Crystal	System	Method	Remark	Result
α-Al2O3(1-102) (initially bare) after replacement of 0.8 O/nm² with 2 Cl per O	reaction O(surface) + Cl2(g) → 2 Cl(surface) + 1/2 O2(g), in-plane supercell area: 1.22 nm2	RPBE//r2SCAN+rVV10	not checked against measurements	mean energy change of the reaction on going from zero to this coverage -0.19 eV
rearranged form of fluorinated wurtzite ZnO(10-10), with F, after replacing 1.5 O per nm² by 2 F each	reaction O(surface) + F2(g) → 2 F(surface) + 1/2 O2(g), 1.34 nm² cell	RPBE//r2SCAN+rVV10	not checked against measurements; a rebuilt layer, which a real surface needn't reach	mean energy change of the reaction on going from zero to this coverage -2.91 eV
restructured fluorinated hexagonal-La2O3(0001) slab with F, after HF adsorption at 1.7 per nm²	reaction HF(g) → HF(surface, split or whole), in-plane supercell area: 1.20 nm2	rev-vdW-DF2//r2SCAN+rVV10	not checked against measurements; a rebuilt layer, which a real surface needn't reach	mean energy change of the reaction on going from zero to this coverage -1.12 eV; average ΔE of reaction over the coverage range from 0.8 per nm² to the present coverage -1.18 eV
TiSi2(C54)(001), rearranged from the bare surface, at 5.1 adsorbed O per nm²	reaction O(g) → O(surface), in-plane supercell area: 1.57 nm2	r2SCAN+rVV10	not checked against measurements; a rebuilt layer, which a real surface needn't reach	mean energy change of the reaction on going from zero to this coverage -7.06 eV